crystal & case & theory & remark & molecular adsorption energy (negative if bound) [eV] \\
\hline
amorphous SiO2 after drying, with exposed, strained Si and a free OH coverage of 1.4 per nm² & HfCl4 adsorbed on a full inhibitor layer of aniline (bound by aniline → C6H6N* + H*; 1.4 per nm²), less one molecule per cell,, 1.45 nm² cell & rev-vdW-DF2//r2SCAN+rVV10 & not checked against measurements; one patch of a glass that a learned potential made; the slab has a lower form & -1.21 \\